Computed values

LiIn2PaTe4 (P2/m) by r²SCAN+rVV10 → ε1 at 633 nm 16, imaginary part of the dielectric function at 633 nm 11
La5Cu4GaAl15 (I4mm) by r2SCAN → average volume per atom 19.8 A^3/atom